MS2 gives Ge<sub>2</sub>InSb [#122] a near-Fermi-level density of states (DOS, window half-width ≈ 0.2 eV) of 0.031 states/eV per atom.
r²SCAN predicts that SrPdRuGe2 [I-4m2] (on the lattice of SrNiRuGe2) has a near-Fermi-level density of states (DOS, window half-width ≈ 0.2 eV) of 0.286 states/eV per atom, a direction-averaged Drude plasma frequency of 3.863 eV, an unscreened plasma energy in the basal plane of 3.470 eV, an intraband plasma frequency ω<sub>p</sub> (E ∥ c) of 4.549 eV, a ρ × λ (directional average) of 21.17 10⁻¹⁶ Ω m² and a product of resistivity and electron mean free path in the ab plane of 24.37 10⁻¹⁶ Ω m².
BEEF-vdW gives BaGePRh<sub>2</sub> [#107] a near-Fermi-level density of states (DOS, window half-width ≈ 0.2 eV) of 0.441 states/eV per atom.
OFR2 gives InNi<sub>2</sub> [#227] a near-Fermi-level density of states (DOS, window half-width ≈ 0.2 eV) of 1.259 states/eV per atom.
HSE predicts that Al<sub>2</sub>NiPt [#8] has a near-Fermi-level density of states (DOS, window half-width ≈ 0.2 eV) of 0.163 states/eV per atom and a ⟨v<sub>F</sub>⟩ of 8.582 10⁵ m/s.
rev-vdW-DF2 predicts that C<sub>2</sub>NTi<sub>3</sub> [#164] has a near-Fermi-level density of states (DOS, window half-width ≈ 0.2 eV) of 0.238 states/eV per atom.
GGA-PBEsol gives AlGaMn [#131] a near-Fermi-level density of states (DOS, window half-width ≈ 0.2 eV) of 0.482 states/eV per atom, a spin polarization near E<sub>F</sub> of -1.02 %, a Hill-averaged shear modulus G<sub>H</sub> of 76.16 GPa, a Young's modulus E in the Hill approximation of 186.8 GPa, a c<sub>11</sub> of 251.0 GPa and a c<sub>12</sub> of 2.95 GPa.
AM05 gives C<sub>2</sub>GePb<sub>2</sub>Sn [#119] a near-Fermi-level density of states (DOS, window half-width ≈ 0.2 eV) of 0.437 states/eV per atom.
r2SCAN+SOC gives Rh<sub>3</sub>Sn [#139] (-3% biaxial strain in the (100) plane) a near-Fermi-level density of states (DOS, window half-width ≈ 0.2 eV) of 1.272 states/eV per atom and a ⟨v<sub>F</sub>⟩ of 1.992 10⁵ m/s.
GGA-PBEsol predicts that Al<sub>3</sub>Ta<sub>2</sub> [#12] (on the lattice of V2Al3) has a near-Fermi-level density of states (DOS, window half-width ≈ 0.2 eV) of 0.434 states/eV per atom, a direction-averaged Drude plasma frequency of 4.212 eV and a ρ × λ (directional average) of 14.90 10⁻¹⁶ Ω m².
revTPSS predicts that Heusler TaRu2Al [Fm-3m] has a near-Fermi-level density of states (DOS, window half-width ≈ 0.2 eV) of 0.035 states/eV per atom.
r2SCAN+SOC gives AuHfSc<sub>2</sub> [#123] (on the lattice of Sc2HfCu) a near-Fermi-level density of states (DOS, window half-width ≈ 0.2 eV) of 0.865 states/eV per atom.
TM gives Mg<sub>2</sub>Pd<sub>3</sub>Sc [#123] (+1.5% uniaxial strain along [110]) a near-Fermi-level density of states (DOS, window half-width ≈ 0.2 eV) of 0.476 states/eV per atom.
r²SCAN gives NiInAs [P4/nmm] a near-Fermi-level density of states (DOS, window half-width ≈ 0.2 eV) of 0.398 states/eV per atom, a direction-averaged Drude plasma frequency of 4.303 eV, an unscreened plasma energy in the basal plane of 4.293 eV, an intraband plasma frequency ω<sub>p</sub> (E ∥ c) of 4.322 eV, a ρ × λ (directional average) of 15.14 10⁻¹⁶ Ω m² and a product of resistivity and electron mean free path in the ab plane of 15.69 10⁻¹⁶ Ω m².
r²SCAN predicts that LaIn2Ge2 [P-3m1] has a near-Fermi-level density of states (DOS, window half-width ≈ 0.2 eV) of 0.380 states/eV per atom, a direction-averaged Drude plasma frequency of 3.619 eV, an unscreened plasma energy in the basal plane of 4.312 eV, an intraband plasma frequency ω<sub>p</sub> (E ∥ c) of 1.456 eV, a ρ × λ (directional average) of 24.24 10⁻¹⁶ Ω m² and a product of resistivity and electron mean free path in the ab plane of 17.65 10⁻¹⁶ Ω m².
GGA-PBEsol predicts that LaSb<sub>2</sub>Se<sub>2</sub>Y<sub>3</sub> [#6] has a near-Fermi-level density of states (DOS, window half-width ≈ 0.2 eV) of 0.412 states/eV per atom.
r²SCAN predicts that AuTa [#129] (+1.2% uniaxial strain along [100]) has a near-Fermi-level density of states (DOS, window half-width ≈ 0.2 eV) of 0.701 states/eV per atom, a ⟨v<sub>F</sub>⟩ of 5.542 10⁵ m/s, a strain energy of 1.889 meV/atom and a σ (uniaxial, tension positive) of 2.353 GPa.
r2SCAN+SOC gives WMo2 [Cmme] (on the lattice of NbMo2) a near-Fermi-level density of states (DOS, window half-width ≈ 0.2 eV) of 0.518 states/eV per atom.
HSE predicts that AsPd<sub>5</sub>Tl [#123] has a near-Fermi-level density of states (DOS, window half-width ≈ 0.2 eV) of 0.133 states/eV per atom.
HSE gives HfLaP<sub>2</sub> [#166] (on the lattice of SrHfP2) a near-Fermi-level density of states (DOS, window half-width ≈ 0.2 eV) of 0.330 states/eV per atom and a ⟨v<sub>F</sub>⟩ of 7.467 10⁵ m/s.
DFT-LDA predicts that IrO2 [P42/mnm] (+3.38% shear strain between [100] and [001]) has a near-Fermi-level density of states (DOS, window half-width ≈ 0.2 eV) of 0.483 states/eV per atom.
HSE predicts that Sc2Au3In2 [R-3m] has a near-Fermi-level density of states (DOS, window half-width ≈ 0.2 eV) of 0.449 states/eV per atom.
optB86b-vdW gives Pt<sub>3</sub>W [#47] a near-Fermi-level density of states (DOS, window half-width ≈ 0.2 eV) of 0.651 states/eV per atom and a ⟨v<sub>F</sub>⟩ of 5.635 10⁵ m/s.
WC gives Cu<sub>5</sub>Sn<sub>2</sub> [#123] a near-Fermi-level density of states (DOS, window half-width ≈ 0.2 eV) of 0.309 states/eV per atom.